DFT results

## orthorhombic MnCoSi (Pnma)
r2SCAN results
log moment slope with log volume: 0.55
hydrostatic bulk modulus: 162 GPa

## Sc$_2$Ti$_2$CBi$_2$ (I4/mmm)
r2SCAN results
volume: 19.9 Å³ per atom